compound & system & functional & remark & out-of-plane electric field in the film (negative if it opposes the polarization) [MV/cm] \\
\hline
parallel-plate capacitor of wurtzite-type Al$_{0.67}$Sc$_{0.33}$N(0001) with both Pt(111) plates grounded & 8 cation planes, ordered alloy with zigzag minority-cation chains, fcc Pt in-plane strained to the film, abrupt interfaces and one domain, metal atoms of the top electrode's first plane replaced by Mo, polarization pointing into the film from the top interface & RPBE on r2SCAN+rVV10 geometries & not checked against measurements; an electrode reconstructed & 7.8 \\
TiN/o-Hf$_{0.5}$Zr$_{0.5}$O$_{2}$/TiN stack in short circuit ((001)-oriented Pca2_1 film, Ti-terminated (111) electrodes) & 8 cation planes thick, ordered alloy, rock-salt TiN strained to fit the film, abrupt single-domain model, polarization counted from cubic fluorite, with Zr in place of all the outermost cations at its top interface, polarized toward the top interface & r2SCAN+rVV10 & not checked against measurements & -2.9 \\